Calculated properties

Formula  Case  Functional  Remark  Shortest Ga-Se distance (Ga with 5 neighbors) [Å]  Longest Ga-Se distance (Ga with 5 neighbors) [Å]  Shortest Ga-Se distance (Ga with 6 neighbors) [Å]  Longest Ga-Se distance (Ga with 6 neighbors) [Å]
1L-Ga2Se3 (α-In2Se3 type)  at -2% biaxial strain, uniform polarization reversal at fixed lattice, at the transition state  r2SCAN+rVV10  not checked against measurements  2.32  3.46  2.34  3.48